Formula & Symmetry & System & Functional & Kinetic energy distribution (KED) fraction for the Be atom in the defect & Fraction of the mode's kinetic energy on an N atom 1.68 Å from the defect's Be (larger fraction of 2 such atoms) & Fraction of the mode's kinetic energy on an N atom 1.68 Å from the defect's Be (smaller fraction of 2 such atoms) & Fractional contribution to the kinetic energy of the mode from one nitrogen atom located 1.64 Å from the defect beryllium & Fractional contribution to the mode kinetic energy from a Ga neighbour 2.25 Å away from the Be of the defect & Greater of the fractional contributions to the mode kinetic energy from the 2 Ga neighbours 2.27 Å away from the Be of the defect \\
\hline
wurtzite GaN & P6$_{3}$mc & $\mathrm{Be_{i}}$-$\mathrm{Mn_{Ga}}$, charge +2, Cs symmetry, local vibrational mode: the 5th highest of 7, in a phonon gap & r2SCAN & 0.42 & 0.14 & 0.12 & 0.06 & 0.04 & 0.03 \\